{"compound": "Sr3TiMo2O9", "space_group": "C2", "method": "r2SCAN+U and PBEsol+U", "ε_inf": 7.97, "lattice contribution to the permittivity ε_latt": 33.3, "real part of the refractive index": 2.82, "double refraction": 0.452, "electronic zero-frequency reflectivity R(0)": 0.227, "optical polarizability [Å³ per formula unit]": 31.6}
{"compound": "Ga₂IrO₆", "space_group": "Pnnm", "method": "HSE06", "ε_inf": 13.6, "real part of the refractive index": 3.69, "double refraction": 2.470, "electronic zero-frequency reflectivity R(0)": 0.329, "optical polarizability [Å³ per formula unit]": 18.6}
{"compound": "BaPRbS₄", "space_group": "Pnma", "method": "r2SCAN and r2SCAN+rVV10", "ε_inf": 3.92, "lattice contribution to the permittivity ε_latt": 4.89, "real part of the refractive index": 1.98, "double refraction": 0.058, "electronic zero-frequency reflectivity R(0)": 0.108, "optical polarizability [Å³ per formula unit]": 22.7}
{"compound": "MoS₂Se₄W₂", "space_group": "P3m1", "method": "r2SCAN and r2SCAN+rVV10", "ε_inf": 11.2, "lattice contribution to the permittivity ε_latt": 0.15, "real part of the refractive index": 3.35, "double refraction": 1.450, "electronic zero-frequency reflectivity R(0)": 0.292, "optical polarizability [Å³ per formula unit]": 33.8}
{"compound": "BaSiSr", "space_group": "Pnma", "method": "r2SCAN", "ε_inf": 14.3, "lattice contribution to the permittivity ε_latt": 12.7, "real part of the refractive index": 3.78, "double refraction": 0.128, "electronic zero-frequency reflectivity R(0)": 0.338, "optical polarizability [Å³ per formula unit]": 21.2}
{"compound": "H₂O₆STh", "space_group": "Pnma", "method": "HSE06", "ε_inf": 2.72, "real part of the refractive index": 1.65, "double refraction": 0.026, "electronic zero-frequency reflectivity R(0)": 0.060, "optical polarizability [Å³ per formula unit]": 11.0}
{"compound": "F₅Pd₂Rb", "space_group": "Imma", "method": "HSE06", "ε_inf": 2.81, "real part of the refractive index": 1.67, "double refraction": 0.078, "electronic zero-frequency reflectivity R(0)": 0.064, "optical polarizability [Å³ per formula unit]": 11.7}
{"compound": "Ca₄O₉Ru₂", "space_group": "P2₁/c", "method": "r2SCAN and HSE06", "ε_inf": 5.21, "lattice contribution to the permittivity ε_latt": 14.5, "real part of the refractive index": 2.28, "double refraction": 0.078, "electronic zero-frequency reflectivity R(0)": 0.153, "optical polarizability [Å³ per formula unit]": 25.6}